DFT results

| Compound | Symmetry | Theory | ΔH$_{f}$ [eV atom⁻¹] | experimental value |
|---|---|---|---|---|
| Rb2YBiS4 | R-3m | r2SCAN+rVV10 | -1.56 | - |
| cubic sodium antimonide | - | PBE | -0.42 | Na3Sb (P63/mmc): formation enthalpy = -0.5687 eV/atom (298 K) |
| PdOs$_{4}$Hf$_{5}$ | P4/mmm, no. 123 | PBE | -0.64 | - |
| P$_{2}$O$_{2}$F$_{4}$ | P$\bar{1}$, no. 2 | r2SCAN+D4 | -2.42 | - |
| cesium tin iodide (CsSnI$_{3}$) | R$\bar{3}$c, no. 167 | r2SCAN+rVV10 | -1.05 | - |
| VCrO$_{2}$F$_{4}$ | P1, no. 1 | r2SCAN+rVV10 | -2.90 | - |
| RuTa2N2 | I4/mmm | r2SCAN | -0.94 | - |
| Al$_{2}$CdTe$_{4}$ | I$\bar{4}$2m, no. 121 | HSEsol | -0.56 | - |
| zincblende thallium antimonide | - | r2SCAN | 0.08 | - |
| CuFeO$_{5}$As | C2/c, no. 15 | r2SCAN+rVV10 | -1.29 | - |
| Fe$_{2}$CuTlO$_{4}$ | C2/m, no. 12 | r2SCAN | -1.24 | - |
| Al5MoN4 | P3m1 | r2SCAN | -1.15 | - |
| Ra2LaOsO6 | Pc | r2SCAN | -2.45 | - |
| L12 Ni3Pd | Pm-3m | r2SCAN | 0.04 | - |
| Mg3Mn2Cr2Se7 | C2/m | r2SCAN+rVV10 | -1.05 | - |
| Fe$_{2}$NaO$_{2}$N | Cm, no. 8 | r2SCAN | -1.19 | - |
| europium diselenide (EuSe$_{2}$) | I4/mcm, no. 140 | r2SCAN+rVV10 | -1.59 | - |
| Cu$_{3}$Mg$_{3}$Y$_{2}$Lu | Amm2, no. 38 | r2SCAN | -0.20 | - |
| Th$_{3}$Li$_{2}$Sb$_{2}$O$_{4}$ | I4/mmm, no. 139 | PBEsol | -2.52 | - |
| beta-copper(II) pyrophosphate | - | PBE | -1.57 | - |
| Cs2LiMnCl6 | C2/m | r2SCAN+U+rVV10 | -1.92 | - |
| CoLi$_{3}$H$_{6}$ | P2$_{1}$/c, no. 14 | PBE | -0.32 | - |
| Hg$_{4}$RhRb | P4/mmm, no. 123 | r2SCAN | 0.02 | - |
| FeWP | Pnma, no. 62 | PBE | -0.46 | - |